compound; symmetry; case; functional; E_vac − E_F [eV]; measured
Zr₃TaS₈; R-3m, rhombohedral; (0001) slab; r2SCAN+rVV10; 5.4; -
Co₂Rh; Pnma, orthorhombic; (100) slab; r²SCAN; 4.7; -
Fe₅SiB₂; I4/mcm, tetragonal; (001) slab; GGA-PBEsol; 4.6; -
Mn₂Co₃; R-3m, rhombohedral; (11-20) slab; r²SCAN; 4.5; -
Ti₃N₂; R-3c, rhombohedral; (11-23) slab; r²SCAN; 3.9; -
NbVAs₂; P2₁/m, monoclinic; (011) slab; r²SCAN; 4.9; -
FeIr5; Cmmm; (151) surface; r²SCAN; 5.2; -
V₉InSn₂; Cmcm, orthorhombic; (001) slab; GGA-PBEsol; 4.6; -
Zr₂Nb₄Fe₇; R-3m, rhombohedral; (20-25) slab; r²SCAN; 4.1; -
CrB; Cmcm; (111) surface; r²SCAN; 5.0; CrB (Cmcm): work function = 3.03 eV (298 K)
V₆InSn; Pm-3, cubic; (201) slab; r²SCAN; 4.1; -
TiV₂In; Fm-3m, cubic; (110) slab; r²SCAN; 4.3; -
Nb₂Cr₂C₃; R-3m, rhombohedral; (0001) slab; r²SCAN; 4.1; -
MnGe; P6₃/mmc, hexagonal; (20-23) slab; r²SCAN; 4.5; -
Co₅AlSi₂; P4/mmm, tetragonal; (112) slab; r²SCAN; 4.9; -
La₂AgO₄; I4/mmm, tetragonal; (103) slab; r²SCAN; 4.8; -
YSbSe; P4/nmm, tetragonal; (110) slab; r2SCAN+D4; 4.2; -
Fe₂Pd₃CuAl₆; P-3m1, trigonal; (01-14) slab; GGA-PBEsol; 4.8; -
Co₅SiB₂; I4/mcm, tetragonal; (001) slab; r²SCAN; 4.8; -
VN; I4/mmm, tetragonal; (110) slab; r²SCAN; 3.5; VN (Fm-3m): work function = 3.56 eV
MnCoGa₂; P4/mmm, tetragonal; (101) slab; r²SCAN; 4.3; -
LaBeGa; P-6m2; (11-22) surface; r²SCAN; 3.3; -
Co₃Si; Fm-3m, cubic; (311) slab; r²SCAN; 4.4; -
Ti₆Mo₂Ge; R-3, rhombohedral; (0001) slab; r²SCAN; 3.4; -